Calculated properties

A neutral Ga vacancy in Ga2S2Se (space group I41md) (40-atom cell) was studied in DFT-r2SCAN, where its computed ε(lowest unoccupied) − ε(highest occupied) equals 0.789 eV. Within DD-r²SCANH, the point defect Sn$_\text{As}$ in Cd$_3$AsI$_3$ (space group Pm) (1 in 4) is found to have a computed ε(lowest unoccupied) − ε(highest occupied) of 0.925 eV, a total spin magnetic moment of the cell of 1 μB and a highest spin magnetic moment among all atomic sites of 0.202 μB.